First-principles data

HfTi2S6 [P-31m] by HSE -> theoretical Eg 0.95 eV
CsF20In3NO2Sc3 [P-1], start: HSE06 by GW (G0W0@HSE06) -> theoretical Eg 9.23 eV
Ca6Ir4Mg3MnNa2O24 [P-1] by HSE -> theoretical Eg 0.57 eV
NiAs-type MnO [P63/mmc] by HSE -> theoretical Eg 3.03 eV [measured: MnO (manganosite, Fm-3m): band gap = 3.6 eV]